We ran DFT-LDA on Pb4 Se7 Sn3 (#166) (R-3m-ordered, unlike-pair fraction 29%) and found that its volume is 26.7 Å³ per atom.
We ran SevenNet-l3i5+D3(BJ) (machine-learned potential) on K1 La1 O6 Sn2 (#123) (uniaxial strain ε = -3% along [001]) and found that its strain energy Es is 10.69 meV atom⁻¹ and its uniaxial stress (tension positive) is -8.818 GPa.
When Mn3Fe2Ni5 (P4/mmm) (-0.75% biaxial strain in the (001) plane) is calculated with DFT-LDA, the DOS near EF (about ±0.2 eV) is 1.103 states/eV per atom, the DOS spin polarization near EF is -63.84 % and the maximum spin magnetic moment on a single atom is 3.386 μ_B.
When C3 Mo1 N3 Nb5 (#156) ((0001) biaxial strain, ε = +0.75%) is calculated with GGA-PBE, the volume is 11.0 Å³ per atom.
We ran GGA-PBE on Ga5P4As (R3m) and found that its orientationally averaged effective hole mass (harmonic average) is 0.185 m_0.
We ran GGA-PBEsol on omega-Ta (remark: without LO-TO splitting) and found that its highest Γ-point phonon frequency is 157 cm^-1.
We ran GW (G0W0 from PBE) on rock salt RbCl and found that its calculated band gap is 7.76 eV. Experimentally, it has a band gap of 8.2 eV (rocksalt, 80 K, direct, Γ15(3/2)-Γ1 interband threshold, optical absorption).
We ran PW91 on a two-dimensional (2D) nanosheet of Se4 V3 and found that its DOS near EF (about ±0.2 eV) is 1.012 states/eV per atom, its DOS spin polarization near EF is 76.88 % and its maximum spin magnetic moment on a single atom is 2.090 μ_B.
When defect chalcopyrite ZnGa2Te4 is calculated with GGA-PBEsol (remark: without LO-TO splitting), the highest Γ-point phonon frequency is 214 cm^-1.
When Al2 B3 Ga1 N6 (#8) (uniaxial strain ε = -1.5% along [100]) is calculated with GGA-PBEsol, the lattice parameter a is 10.41 Å, the lattice parameter b is 2.835 Å, the unit-cell edge length c is 6.855 Å, the density ρ is 4.078 g/cm^3, the nearest-neighbor distance averaged over all atoms is 1.661 Å and the minimum first-shell distance around Ga is 1.836 Å.
When O6 Se1 W1 (#191) is calculated with GGA-PBEsol, the calculated band gap is 0.00 eV.
We ran DFT-LDA on Mo4 Ta1 Ti1 (#10) ((001) biaxial strain, ε = -0.75%) and found that its DOS near EF (about ±0.2 eV) is 0.724 states/eV per atom, its strain energy Es is 1.886 meV atom⁻¹ and its average in-plane stress (tensile positive) is -2.701 GPa.
We ran SCAN on La2NiCuSb4 (P-4m2) and found that its calculated band gap is 0.00 eV.
When Au2 Th1 (#191) is calculated with GGA-PBEsol, the ΔEf is -0.74 eV/atom.
When Bi1 Li1 O7 V2 (#5) (uniaxial strain ε = +1.6% along [001]) is calculated with MACE-MPA-0 (machine-learned potential), the strain energy Es is 0.767 meV atom⁻¹ and the uniaxial stress (tension positive) is 1.033 GPa.
We ran vdW-DF-cx on AuAg3Sn4 (Pmma) and found that its DOS near EF (about ±0.4 eV) is 0.361 states/eV per atom.